formula & space group & system & method & remark & result \\
\hline
CdS3TeZn3 & P3m1 & ε_[1-100] = -1.5%, uniaxial & PET-MAD-S 1.6 (machine-learned potential) & - & V/N 23.0 Å3/atom \\
YGaAlAs3 & C2221 & - & PBEsol & - & me* 0.39 m_0 \\
B7N5P2 & I-4m2 & - & r2SCAN & - & V/N 7.4 Å3/atom \\
F6FrPt & R-3m & - & vdW-DF-cx & - & average DOS within approximately ±0.2 eV of the Fermi level 1.643 states/eV per atom \\
Ga2SeTe2 & Imm2 & - & PET-MAD-S 1.6 (machine-learned potential) & - & Voigt–Reuss–Hill shear modulus 18.25 GPa; aggregate Young's modulus Y (VRH) 44.44 GPa; Poisson's ratio (Hill) 0.217; longitudinal sound velocity vl (polycrystalline) 3.103 km s⁻¹; isotropic aggregate VS 1.865 km s⁻¹; Debye temperature from elastic constants 197.7 K \\
Al4CuIr2Pt & P4mm & - & r2SCAN+D3(BJ) & - & formation energy -0.83 eV per atom \\
LiPSr & P-6m2 & - & sX-LDA & - & V/N 21.4 Å3/atom \\
BrIS2Y2 & Pmm2 & - & HSE06+D3(BJ) & without LO-TO splitting & highest optical phonon frequency at Γ 323 1/cm \\
BrILa2Pt2 & C2/m & - & rVV10 & - & formation energy -1.56 eV per atom \\
SrNiSi & P4/nmm & - & PBEsol & without LO-TO splitting & highest optical phonon frequency at Γ 359 1/cm \\
In2Mg3O6 & R3m & - & r2SCAN+D3(BJ)-ATM & - & V/N 12.7 Å3/atom \\
Al2In3P4Sb & Imm2 & ε_[100] = +1.6%, uniaxial & HSE06 & - & V/N 25.3 Å3/atom \\
Cd7S4SeTe2 & Imm2 & - & PBEsol & - & formation energy -0.54 eV per atom \\
Pb6S3Se2Te & P3m1 & - & HISS & - & V/N 35.7 Å3/atom \\
Ga4NP3 & Pmm2 & - & r2SCAN & - & theoretical VBM–CBM gap 0.26 eV \\
BaLi3 & Pmmm & on the lattice of BaMg3 & HSE06 & - & theoretical VBM–CBM gap 0.00 eV \\
In4N3P & P3m1 & - & r2SCAN & - & V/N 17.8 Å3/atom \\
Hf2SiGeO8 & I-4m2 & - & LDA & doubtful: it includes the strain energy of another functional's geometry & formation energy -3.31 eV per atom \\
YScIn2N4 & P2/m & - & mBJ & - & theoretical VBM–CBM gap 2.71 eV \\
PtSSe5Sn2 & P3m1 & at 6 gigapascals & B3LYP & doubtful: the k-points may have missed a band edge, or a crossing of bands & theoretical VBM–CBM gap 0.71 eV \\
LaPdTe & P-6m2 & - & HSE06 & - & compression modulus 83 GPa \\
C2Mo3P & R32 & - & r2SCAN & - & longitudinal sound velocity vl (polycrystalline) 8.204 km s⁻¹; isotropic aggregate VS 4.787 km s⁻¹; Debye temperature from elastic constants 694.0 K \\
Ba2Pt & R-3m & - & PBEsol+SOC & - & theoretical VBM–CBM gap 0.00 eV \\
LiO4TlZn3 & Cm & - & r2SCAN & - & me* 0.59 m_0 \\
Si3TaTi2 & Pmmm & - & r2SCAN-L & - & average DOS within approximately ±0.2 eV of the Fermi level 0.629 states/eV per atom \\
BrFr4I5K2 & C2/m & - & r2SCAN & - & average electronic part of the relative permittivity 2.698; directionally averaged long-wavelength refractive index 1.643 \\
F5K2NaOTi & I4mm & - & AM05 & - & V/N 15.0 Å3/atom \\
Ag2Zn & I4/mmm & -1.2% biaxial strain in the (100) plane & PBEsol & - & average DOS within approximately ±0.2 eV of the Fermi level 0.279 states/eV per atom; Fermi-surface average of vF 11.49 10⁵ m/s \\
Ge2SSe2Te & Cm & - & rVV10 & doubtful: the gap is so narrow that the bands may be inverted & me* 0.41 m_0 \\
YSbOS2 & P4/nmm & on the lattice of BiSbOS2 & HSE06+D3(BJ) & - & theoretical direct band gap 0.239 eV \\
AsBeCdSb3Sn2 & Cm & - & r2SCAN & - & average DOS within approximately ±0.4 eV of the Fermi level 0.084 states/eV per atom; frequency of the highest optical mode at Γ in the computed cell 473.8 1/cm; energy of mixing ΔE_mix (reference states: BeCdSn2As4 and BeCdSn2Sb4, both in space group I-42m) 10.95 meV/atom \\
GeIrPtSi & Pmc2_1 & - & r2SCAN & - & average DOS within approximately ±0.2 eV of the Fermi level 0.132 states/eV per atom \\